According to r²SCAN+rVV10, TlIn4Cl5 (I4/m) has a mean Bader basin volume (Tl) of 32.2 Å³, a mean Bader basin volume (In) of 30.6 Å³ and a mean Bader basin volume (Cl) of 32.4 Å³.
According to r2SCAN, Ge5Si11 (P1) has a hole mass (at 25° from the normal to the ac plane) of 0.26 m_e, a hole mass (at 21° from a) of 0.33 m_e and a hole mass (at 7° from the normal to the ab plane) of 0.39 m_e.
According to r2SCAN, Mg₃IrAg₂In₃ (P-62m, #189) has a permittivity at 633 nm (ε1) of -17 and a permittivity at 633 nm (ε2) of 24.
According to r2SCAN, Sc₂Rh₅AuB₂ (P4/mbm, #127) has an electrons per atom (filled shells, Sc 3d) of 1.7, a band centre from the Fermi level (filled shells, Sc 3d) of -2.75 eV, an electrons per atom (filled shells, Rh 4d) of 8.3, a band centre from the Fermi level (filled shells, Rh 4d) of -2.91 eV, an electrons per atom (filled shells, Au 5d) of 9.6 and a band centre from the Fermi level (filled shells, Au 5d) of -4.51 eV.
At the r2SCAN level, Rb2NaAuF6 (I4/m) shows a r2SCAN gap without the coupling of 1.87 eV.
According to r2SCAN, CoNi5Ga2 (Pbam) has an electrons per atom (filled shells, Co 3d) of 7.7, a band centre from the Fermi level (filled shells, Co 3d) of -2.82 eV, an electrons per atom (filled shells, Ni 3d) of 8.8, a band centre from the Fermi level (filled shells, Ni 3d) of -1.97 eV, an electrons per atom (filled shells, Ga 4s) of 1.3 and a band centre from the Fermi level (filled shells, Ga 4s) of -7.49 eV.
At the r²SCAN+rVV10 level, C₁₃H₁₂Cl₃N₃Zn (P-1, #2) shows a nearest neighbours (N–H) of 1.01 Å, a nearest neighbours (H–C) of 1.08 Å, a nearest neighbours (N–C) of 1.34 Å, a nearest neighbours (C–C) of 1.36 Å, a nearest neighbours (N–Zn) of 2.09 Å and a nearest neighbours (H–Cl) of 2.11 Å.
According to r²SCAN+rVV10 shifted to the HSE06 gap, Sr₃GeCl₂ (Immm, #71) has a refractive index at 589 nm (along a) of 1.97, a refractive index at 589 nm (along b) of 3.00 and a refractive index at 589 nm (along c) of 3.10.